DFT results

β-Si3N4(0001) with surface group densities of 6.0 nm⁻² (OH) and 6.0 nm⁻² (NH), reaction OH* + BuSH → SBu* + H2O (BuSH = butanethiol), 1.50 nm² cell; ωB97M-V//r²SCAN+rVV10 (remark: not checked against measurements; the slab has a lower form); E(adsorbed products) − E(separated reactants): 0.30 eV; reaction energy from the separated reactants to the separated products: 0.73 eV; overall reaction energy, separated reactants to separated products (annealed surface): 0.34 eV; byproduct desorption energy, E_des: 0.43 eV
a 3-atom Mo cluster on bare WC(0001), ending in W, lowest flat-lying form; r²SCAN+rVV10; smallest Mo-Mo separation within the cluster: 2.40 angstrom; nearest-neighbor distance to a surface W atom: 2.51 angstrom; cluster net charge from Bader analysis: -0.23 e; net Hirshfeld spin moment of the cluster: 0.6 Bohr magnetons; cluster–support adhesion energy, E_adh (gas-phase cluster fixed in the adsorbed geometry as reference, positive for binding): 10.77 eV
transformation of Hf(OH)3(OHfF(OH)2) into HfF(OH)3 and Hf(OH)4 by reaction with H2O under aqueous conditions, undissociated molecules at 1 mol/L in pure water, no explicit solvent; DLPNO-CCSD(T)/CBS//B3LYP-D4 plus ωB97M-V/SMD solvation (remark: checked against only a few measurements); ΔG at 25 °C: 11.0 kJ/mol
gas-phase dissociative electron attachment e⁻ + SiF2(OSiMe3) → SiF(OSiMe3)⁻ + F; r²SCAN-D4//ωB97X-D3(BJ) (remark: not checked against measurements); thermodynamic threshold energy at 0 K: 4.57 eV
gas-phase reaction AuMe(PEt3) → AuMe + PEt3; a collision-limit estimate on r²SCAN-D4//PBE0-D3(BJ) (remark: not checked against measurements); maximum possible log10 k∞ at 200 °C, k∞ in s⁻¹: -4.8; maximum possible log10 k∞ at 300 °C, k∞ in s⁻¹: -0.9; maximum possible log10 k∞ at 400 °C, k∞ in s⁻¹: 1.9
L12 VRh3; RPBE; lattice constant a: 3.8253 angstrom [experimental value: a = 3.795 Å (L1_2)]
C at the Σ17 (530)[001] symmetric tilt grain boundary in bcc Mo, 1.15 solute atoms per nm²; RPBE (remark: the same calculation in r2SCAN missed its lab check); minimum segregation energy over all sites, relative to the most stable bulk Mo site (negative if bound): -2.02 eV
isolated Hf atom on suspended single-layer h-BN containing a hexavacancy whose 6 edge atoms are each passivated by one H, where it lands; r²SCAN+rVV10 (remark: this method missed its lab check); distance of the atom from the monolayer mid-plane: 1.38 angstrom